Calculated properties

A P_N center (site 4 of 4) in Nb₅WC₂N₄ [P3m1] (1 of 16 replaced) was studied in OFR2, where its average DOS within approximately ±0.4 eV of the Fermi level equals 0.308 states/eV per atom.

The (100) surface plane of LaAg₂Al₂ [I4/mmm] (6.7 Å slab) was studied in GGA-PBEsol, where its average DOS within approximately ±0.2 eV of the Fermi level equals 0.752 states/eV per atom.

Within optB88-vdW, a Mn_Fe center (site 2 of 2) in 6H-BaFeO₃ (1 of 6 replaced) (remark: doubtful: it includes the strain energy of another functional's geometry) is found to have a substitution energy E_sub of -1.25 eV.

Zn substituting for Ag in Ca3Ag3As2Sb [P31m] (1 in 18) was studied in r²SCAN (remark: doubtful), where its substitution energy E_sub equals 0.80 eV.

Within r²SCAN, the (001) surface plane of Mg₅Pt₆In [Immm] (12.5 Å slab) is found to have an average DOS within approximately ±0.2 eV of the Fermi level of 0.370 states/eV per atom.

Within r²SCAN, the (100) surface plane of TiGeO₄ [C2/m] (14.0 Å slab) is found to have an E_vac − E_CBM of 4.08 eV.

Within PBEsol+DMFT, a neutral Caᵢ center in CaInVF₆ [P312] (calculated in a cell of 27 atoms) is found to have a maximum long-time d-shell magnetic moment in the paramagnetic phase of 2.954 μB and a maximum short-time (τ = 0) d-shell moment of 2.998 μB.

Within GGA-PBEsol, a neutral Sn_Te center (next to 1 Sn and 2 Zr) in ZrSnTe₄ [Imma] (relative to the pure elements, supercell of 24 atoms) is found to have an energy of formation of 0.69 eV.